harmonic transition-state theory on r²SCAN+rVV10//rev-vdW-DF2 run on reaction Ir(MeCp)(cod)* → Ir(cyclo[C(CH2)CHCHCHCH])(cod)* + H* on Ir(111) precovered with 7.4 O per nm², 1.61 nm² cell, cod: 1,5-cyclooctadiene (remark: the same calculation in rev-vdW-DF2 missed its lab check on clean surfaces' barriers; any barrier to entering the layer is left out; may be too fast, as any rise to the separated fragments isn't counted) finished: log10 of the reactive sticking probability at 300 °C, assuming no blocking by the layer = -0.1
harmonic transition-state theory on RPBE//rev-vdW-DF2 run on reaction Ru(acac)2(CO)2* → Ru(acac)2(CO)* + CO* on Ru(0001) precovered with 5.0 CH3 per nm², 1.59 nm² cell, acac: acetylacetonate (remark: any barrier to entering the layer is left out; may be too fast, as any rise to the separated fragments isn't counted) finished: log10 of the reactive sticking probability at 300 °C, assuming no blocking by the layer = -31.6